Computed values

| Formula | Space group | Functional | E_f [eV atom⁻¹] |
|---|---|---|---|
| cubic iridium platinum silicide (IrPtSi) | F-43m, cubic | PET-OMAD-S (machine-learned potential) | -0.7 |